DFT results

r2SCAN with HSE06 band edges predicts that Lu on the Ga site in triclinic GaLu5S9 (P-1) (defect formation energy minimized over growth conditions) has a formation energy in the +4 charge state with the Fermi level at the valence band maximum of 0.11 eV, a formation energy in the +2 charge state with the Fermi level at the valence band maximum of 0.19 eV, a formation energy in the +1 charge state with the Fermi level at the valence band maximum of 0.08 eV and a formation energy in the 0 charge state with the Fermi level at the valence band maximum of 0.95 eV. r2SCAN+rVV10 with HSE06 band edges gives a missing Sn atom in monoclinic Sn2Cd2AsP3 (C2) (defect formation energy minimized over growth conditions) a formation energy in the +2 charge state with the Fermi level at the valence band maximum of 1.53 eV, a formation energy in the +1 charge state with the Fermi level at the valence band maximum of 1.80 eV, a formation energy in the 0 charge state with the Fermi level at the valence band maximum of 1.63 eV, a formation energy in the -1 charge state with the Fermi level at the valence band maximum of 3.15 eV and a formation energy in the -2 charge state with the Fermi level at the valence band maximum of 4.32 eV. r2SCAN with HSE06 band edges gives a missing S atom in tetragonal Zn2SeS (P-4m2) (defect formation energy minimized over growth conditions) (remark: further charges may be stable) a formation energy in the +2 charge state with the Fermi level at the valence band maximum of -0.85 eV, a formation energy in the +1 charge state with the Fermi level at the valence band maximum of 1.09 eV, a formation energy in the 0 charge state with the Fermi level at the valence band maximum of 2.11 eV, a formation energy in the -1 charge state with the Fermi level at the valence band maximum of 4.62 eV and a formation energy in the -2 charge state with the Fermi level at the valence band maximum of 7.01 eV. r2SCAN with HSE06 band edges gives H in an interstitial position in cubic Au3Y3Sb4 (I-43d) (defect formation energy minimized over growth conditions) a formation energy in the +1 charge state with the Fermi level at the valence band maximum of 0.81 eV, a formation energy in the 0 charge state with the Fermi level at the valence band maximum of 1.78 eV and a formation energy in the -1 charge state with the Fermi level at the valence band maximum of 2.92 eV. r2SCAN+rVV10 with HSE06 band edges gives a F substitutional on S in orthorhombic Cd4Te3S (Pmn21) (defect formation energy minimized over growth conditions) a formation energy in the +1 charge state with the Fermi level at the valence band maximum of 0.08 eV, a formation energy in the 0 charge state with the Fermi level at the valence band maximum of 1.50 eV and a formation energy in the -1 charge state with the Fermi level at the valence band maximum of 2.52 eV. r2SCAN+rVV10 with HSE06 band edges predicts that La on the Au site in cubic Bi4Au3La3 (I-43d) (defect formation energy minimized over growth conditions) has a formation energy in the +2 charge state with the Fermi level at the valence band maximum of 3.47 eV, a formation energy in the +1 charge state with the Fermi level at the valence band maximum of 4.12 eV and a formation energy in the 0 charge state with the Fermi level at the valence band maximum of 4.88 eV. r2SCAN with HSE06 band edges gives Mg on In's site in InGa2N3 (Cmc21) (in equilibrium with the phases into which the crystal would decompose) a formation energy in the 0 charge state with the Fermi level at the valence band maximum of 1.76 eV and a formation energy in the -1 charge state with the Fermi level at the valence band maximum of 1.85 eV. r2SCAN+rVV10 with HSE06 band edges predicts that a Re substitutional on Mo in hexagonal MoTe2 (molybdenum ditelluride) (P-6m2) (2h (1/3, 2/3, z) site with z = 0.32, growth conditions minimizing the defect formation energy) has a formation energy in the +1 charge state with the Fermi level at the valence band maximum of 0.24 eV, a formation energy in the 0 charge state with the Fermi level at the valence band maximum of 1.08 eV and a formation energy in the -1 charge state with the Fermi level at the valence band maximum of 2.31 eV. r2SCAN with HSE06 band edges gives C on N's site in K3P6N11 (P4132) (site 8c at 0.2 0.2 0.2, in equilibrium with the phases into which the crystal would decompose) a formation energy in the +1 charge state with the Fermi level at the valence band maximum of 1.27 eV, a formation energy in the 0 charge state with the Fermi level at the valence band maximum of 1.80 eV and a formation energy in the -1 charge state with the Fermi level at the valence band maximum of 3.81 eV. r2SCAN with HSE06 band edges gives an Al substitutional on Zr in monoclinic ZrPO4F (C2/c) (defect formation energy minimized over growth conditions) (remark: further charges may be stable) a formation energy in the 0 charge state with the Fermi level at the valence band maximum of 1.91 eV and a formation energy in the -1 charge state with the Fermi level at the valence band maximum of 3.74 eV. r2SCAN+rVV10 with HSE06 band edges predicts that Re on W's site in 3R-WS2 (R3m) (in the growth that favours it most) has a formation energy in the +1 charge state with the Fermi level at the valence band maximum of 0.04 eV, a formation energy in the 0 charge state with the Fermi level at the valence band maximum of 1.12 eV and a formation energy in the -1 charge state with the Fermi level at the valence band maximum of 2.51 eV. r2SCAN with HSE06 band edges predicts that Co on Sn's site in Mg6SnO8 (Fm-3m) (in the growth that favours it most) (remark: The perfect crystal gains by a distortion that a defect or a carrier set off in another calculation, so it is probably unstable at 0 K, and these numbers are for the undistorted form; Its formation energy is below zero at every Fermi level, so either the crystal takes up this defect in bulk, or a competing phase that would limit it isn't listed) has a formation energy in the +1 charge state with the Fermi level at the valence band maximum of -1.53 eV, a formation energy in the 0 charge state with the Fermi level at the valence band maximum of -0.57 eV, a formation energy in the -1 charge state with the Fermi level at the valence band maximum of 2.00 eV and a formation energy in the -2 charge state with the Fermi level at the valence band maximum of 7.26 eV. r2SCAN+rVV10 with HSE06 band edges gives a Mg substitutional on Ga in monoclinic Ga2Ag2Te3Se (C2) (defect formation energy minimized over growth conditions) a formation energy in the 0 charge state with the Fermi level at the valence band maximum of 1.22 eV and a formation energy in the -1 charge state with the Fermi level at the valence band maximum of 1.25 eV. r2SCAN with HSE06 band edges gives H in an interstitial position in wurtzite beryllium telluride (P63mc) (defect formation energy minimized over growth conditions) a formation energy in the +1 charge state with the Fermi level at the valence band maximum of 1.68 eV, a formation energy in the 0 charge state with the Fermi level at the valence band maximum of 2.70 eV and a formation energy in the -1 charge state with the Fermi level at the valence band maximum of 3.02 eV. r2SCAN+rVV10 with HSE06 band edges gives a N substitutional on S in rhombohedral YRbS2 (R-3m) (defect formation energy minimized over growth conditions) a formation energy in the +3 charge state with the Fermi level at the valence band maximum of 1.34 eV, a formation energy in the +2 charge state with the Fermi level at the valence band maximum of 0.77 eV, a formation energy in the 0 charge state with the Fermi level at the valence band maximum of 2.33 eV and a formation energy in the -1 charge state with the Fermi level at the valence band maximum of 3.26 eV. r2SCAN with HSE06 band edges gives a missing O atom in tetragonal GaO (gallium monoxide) (P41212) (defect formation energy minimized over growth conditions) a formation energy in the -4 charge state with the Fermi level at the valence band maximum of 19.30 eV.